With r²SCAN on r²SCAN+rVV10 geometries, we obtain for one NO molecule in SiO2 with an amorphous structure (at the bottleneck of one simulation cell, within a ring of 8 Si and 8 O, centered 2.04 Å from the nearest atom of the unperturbed glass, shortest contact N···O 2.47 Å) (remark: not checked against measurements; a learned potential made the glass; the search can miss sites where the gas takes an electron or reacts) a gas permeation barrier, taken as the maximum insertion energy along the easiest path through the glass with respect to the free gas of 0.84 eV and an activation energy for diffusion, from the most stable site to the top of the easiest path through the glass of 1.00 eV.